Simulation summary

Q: What does r2SCAN+rVV10 give for the reaction O-HfI3* + H2O + H2O → O-HfI2(OH)* + HI + H2O (co-reactant's ligand exchange; following O-H* + HfI4 → O-HfI3* + HI; the grafted Hf is bonded to one O and one OH of the surface) on α-cristobalite SiO2(101) with 4.9 single silanols per nm² (1.63 nm² cell) (remark: the saddle covers only part of the step; the saddle may be that of another motion)?
A: The ZPE contribution to the surface reaction barrier E$_{a}$, referenced to the adsorbed reactant is -0.11 eV and the ZPE(TS) − ZPE(separated reactants) is 0.13 eV.

Q: What does r2SCAN+rVV10 give for the etch step (*Si)SiF3 + HF(g) + HF(g) → *SiH + HF(g) + SiF4(g) (HF breaking the last Si-Si back bond, with a second HF as the proton's relay; once the site has reacted with 2 HF) on Si(100)-(2×1), with one H on each dimer atom (1.18 nm² cell)?
A: The zero-point energy contribution to the activation energy from the adsorbed state is -0.14 eV, the ΔZPE of the transition state relative to the separated reactants is 0.01 eV, the zero-point-energy correction to the reactant co-adsorption energy before reaction is 0.15 eV and the zero-point contribution to the reaction energy with reactants and products both at infinite separation is 0.02 eV.